According to r2SCAN meta-GGA, a (10$\bar{1}$0) slab of intermetallic HfRu$_3$Ga$_2$ (P$\bar{3}$m1, trigonal) (RuGa-terminated, with HfRu beneath) has a displacement of surface ruthenium atoms away from the middle of the slab of -0.13 Å and a displacement of surface gallium atoms away from the middle of the slab of -0.12 Å.

At the r2SCAN meta-GGA level, the interchange of one Pt atom and one Se atom in Pt$_5$Se$_4$ (platinum selenide) (P2$_1$/c, monoclinic) (charge: 0) shows a close anti-site pair energy of 2.16 eV.

According to r2SCAN with HSE06 band edges, a Li dopant on a Mg site (LiMg) in MgGa$_4$O$_7$ (magnesium gallium oxide) (C2/c, monoclinic) (in the growth environment that most promotes this defect) (remark: further charges may be stable) has a defect formation energy of the 0 charge state for E$_F$ at the valence band edge of 2.30 eV and a defect formation energy of the -1 charge state for E$_F$ at the valence band edge of 3.94 eV.

According to r2SCAN with HSE06 band edges, a C dopant on a N site (CN) in pyrite-type SiN$_2$ (Δμ from equilibrium with the host's decomposition products) (remark: further charges may be stable) has a defect formation energy of the 0 charge state for E$_F$ at the valence band edge of 3.14 eV and a defect formation energy of the -1 charge state for E$_F$ at the valence band edge of 4.45 eV.

At the RPA+ on HSE06's orbitals level, S migration by the vacancy mechanism in HfO2 (polar orthorhombic, on O's site, paired with a vacancy of O, charge 0) (remark: At the highest saddle the closed shell isn't the lowest electronic state; In earlier runs, with structures that HSE06 relaxed itself, its barrier was 2.83 eV, so r2SCAN's may not suit this or the later methods; this method missed its lab check) shows a migration energy E$_m$ parallel to [1 0 0] of 2.97 eV.

According to r2SCAN+rVV10, Bi6TeO12 (R-3) has a convex hull distance ΔE$_{hull}$ of 17 meV/atom, a cohesive energy of 4.08 eV per atom, a theoretical density of 8.96 g cm⁻³ and a formation energy per atom including spin-orbit coupling of -1.192 eV per atom.

According to HSE06 hybrid DFT, a defect pair of a B dopant on a C site and an As dopant on a Si site (BC–AsSi) in 4H-silicon carbide has an association energy (> 0 is attractive) for As$_\text{Si}$ (q = +1) + B$_\text{C}$ (q = 0) ⇌ (As$_\text{Si}$–B$_\text{C}$) (q = +1) of 0.75 eV and an association energy (> 0 is attractive) for As$_\text{Si}$ (q = +1) + B$_\text{C}$ (q = -1) ⇌ (As$_\text{Si}$–B$_\text{C}$) (q = 0) of 1.27 eV.

At the r2SCAN meta-GGA level, a self-trapped electron in Na2Ba2UO2S4 (P-1) shows a trapping energy of 0.49 eV, a level position below the CBM of 0.98 eV and an energy cost of the lattice distortion of 0.49 eV.